1. beryllium and titanium co-doped AlN, hexagonal BN-like polymorph with planarity enforced, 12.5% and 12.5% of cation sites respectively, stress-free, one quasi-random Al36Be6Ti6N48 cell: HSE06 on r²SCAN+rVV10 geometries (remark: not checked against measurements) energy above the wurtzite phase 146.0 meV per formula unit
2. lithium and yttrium co-doped ZnO, hexagonal BN-like polymorph with planarity enforced, 4.17% and 4.17% of cation sites respectively, stress-free, one quasi-random Zn44Li2Y2O48 cell: r²SCAN+rVV10 (remark: not checked against measurements) energy above the wurtzite phase 86.8 meV per formula unit
3. Mg+Mo co-substituted GaN in the zinc blende structure (cation site fractions: Mg 6.25%, Mo 2.08%), stress-free, one quasi-random Ga44Mg3MoN48 cell: r²SCAN+rVV10 (remark: not checked against measurements) energy above the wurtzite phase 8.4 meV per formula unit
4. beryllium and zirconium co-doped GaN, hexagonal BN-like polymorph with planarity enforced, 16.7% and 16.7% of cation sites respectively, stress-free, one quasi-random Ga32Be8Zr8N48 cell: r²SCAN+rVV10 (remark: not checked against measurements) energy above the wurtzite phase 290.8 meV per formula unit
5. lithium and silicon co-doped GaN, hexagonal BN-like polymorph with planarity enforced, 4.17% and 8.33% of cation sites respectively, stress-free, one quasi-random Ga42Si4Li2N48 cell: DFT-r2SCAN (remark: not checked against measurements) energy above the wurtzite phase 474.3 meV per formula unit
6. cubic (zinc blende) Al0.67Sc0.33N with 4.17% cation substitution by Zn and 4.17% anion substitution by O, stress-free, one quasi-random Al30Sc16Zn2N46O2 cell: DFT (LDA) (remark: not checked against measurements) energy above the wurtzite phase 105.3 meV per formula unit
7. rock salt Al0.75Sc0.25N with Si on 2.08% of the cation sites and C on 2.08% of the anion sites, stress-free, one quasi-random Al35Sc12SiCN47 cell: DFT (LDA) (remark: the same calculation in r2SCAN+rVV10 missed its lab check) energy above the wurtzite phase 76.4 meV per formula unit
8. layered hexagonal (held flat) AlN with Sr on 4.17% of the cation sites and Ti on 4.17% of the cation sites, stress-free, one quasi-random Al44Sr2Ti2N48 cell: DFT-r2SCAN (remark: not checked against measurements) energy above the wurtzite phase 246.6 meV per formula unit
9. zinc blende GaN with Mg on 8.33% of the cation sites and Sn on 8.33% of the cation sites, stress-free, one quasi-random Ga40Mg4Sn4N48 cell: DFT-r2SCAN (remark: not checked against measurements) energy above the wurtzite phase 6.0 meV per formula unit
10. rock salt GaN with Fe on 4.17% of the cation sites, stress-free, one quasi-random Ga46Fe2N48 cell: DFT-r2SCAN (remark: the same calculation in r2SCAN+rVV10 missed its lab check) energy above the wurtzite phase 914.0 meV per formula unit
11. Ca+Nb co-substituted GaN in the zinc blende structure (cation site fractions: Ca 25%, Nb 12.5%), stress-free, one quasi-random Ga30Ca12Nb6N48 cell: DFT (LDA) (remark: not checked against measurements) energy above the wurtzite phase 37.0 meV per formula unit
12. indium-doped rocksalt ZnO, dopant site fraction 8.33%, compensating cation-vacancy site fraction 4.17%, stress-free, one quasi-random Zn42In4O48 cell: r²SCAN+rVV10 (remark: this method missed its lab check) energy above the wurtzite phase 75.5 meV per formula unit
13. Ga/Gd co-doped rocksalt AlN with 12.5% Ga and 12.5% Gd on the cation sites, stress-free, one quasi-random Al36Ga6Gd6N48 cell: DFT-PBEsol (remark: the same calculation in r2SCAN+rVV10 missed its lab check) energy above the wurtzite phase 346.5 meV per formula unit
14. Ca/Si co-doped rocksalt Al0.67Sc0.33N with 2.08% Ca and 2.08% Si on the cation sites, stress-free, one quasi-random Al30Sc16SiCaN48 cell: DFT (LDA) (remark: the same calculation in r2SCAN+rVV10 missed its lab check) energy above the wurtzite phase 28.2 meV per formula unit
15. layered hexagonal (held flat) GaN with Be on 12.5% of the cation sites and Sn on 12.5% of the cation sites, stress-free, one quasi-random Ga36Be6Sn6N48 cell: DFT (LDA) (remark: not checked against measurements) energy above the wurtzite phase 412.1 meV per formula unit
16. zb-Zn0.67Mg0.33O:Sr with Sr on 4.17% of cation sites, stress-free, one quasi-random Zn30Mg16Sr2O48 cell: DFT (LDA) (remark: not checked against measurements) energy above the wurtzite phase 24.7 meV per formula unit
17. Co-doped rocksalt ZnO with 4.17% of the cation sites substituted, stress-free, one quasi-random Zn46Co2O48 cell: DFT (LDA) (remark: the same calculation in r2SCAN+rVV10 missed its lab check; a structure has almost no gap, so the k-mesh may be too coarse) energy above the wurtzite phase 215.2 meV per formula unit
18. zb Al0.67Sc0.33N with 2.08% anion substitution by As, stress-free, one quasi-random Al32Sc16N47As cell: r²SCAN+rVV10 (remark: not checked against measurements) energy above the wurtzite phase 106.0 meV per formula unit
19. zinc blende Zn0.67Mg0.33O with uncompensated vacancies on 4.17% of the O sites, stress-free, one quasi-random Zn32Mg16O46 cell: DFT-r2SCAN (remark: not checked against measurements) energy above the wurtzite phase 29.4 meV per formula unit
20. Sr/Sn co-doped rocksalt GaN with 4.17% Sr and 4.17% Sn on the cation sites, stress-free, one quasi-random Ga44Sr2Sn2N48 cell: r²SCAN+rVV10 (remark: this method missed its lab check) energy above the wurtzite phase 804.2 meV per formula unit
21. strontium and germanium co-doped GaN, hexagonal BN-like polymorph with planarity enforced, 4.17% and 4.17% of cation sites respectively, stress-free, one quasi-random Ga44Sr2Ge2N48 cell: DFT-r2SCAN (remark: not checked against measurements) energy above the wurtzite phase 485.8 meV per formula unit
22. Mg+W co-substituted AlN in the zinc blende structure (cation site fractions: Mg 6.25%, W 2.08%), stress-free, one quasi-random Al44Mg3WN48 cell: DFT-PBEsol (remark: not checked against measurements) energy above the wurtzite phase 36.8 meV per formula unit
23. Zn+Sn co-substituted GaN in the zinc blende structure (cation site fractions: Zn 16.7%, Sn 16.7%), stress-free, one quasi-random Ga32Zn8Sn8N48 cell: DFT-PBEsol (remark: not checked against measurements) energy above the wurtzite phase -9.5 meV per formula unit
24. Zn+Ge co-substituted AlN in the zinc blende structure (cation site fractions: Zn 8.33%, Ge 8.33%), stress-free, one quasi-random Al40Zn4Ge4N48 cell: DFT (LDA) (remark: not checked against measurements) energy above the wurtzite phase 13.1 meV per formula unit